Simulation summary

Hf3SnSe7Te [P3m1], +0.8% biaxial strain in the (0001) plane; r2SCAN+rVV10; volume: 27 Å³ per atom
Ni5Co2Sn [I4/mmm], at 10 GPa; DFT-PBEsol; volume: 11 Å³ per atom